Computed values

hybrid DFT (HSE06) gives interstitial H near the SiO$_2$/Si(111) interface (amorphous SiO$_2$ layer, 1.2 Å away from interface 2, bonded to 1 oxygen when the charge is +1 and to 1 silicon when it is -1) (remark: one site in one model; shallow levels aren't counted; a stable charge may be missing) an equilibrium trap charge state with E$_F$ at E$_v$ of Si of 1 e and a stable charge state at the Si CBM of -1 e.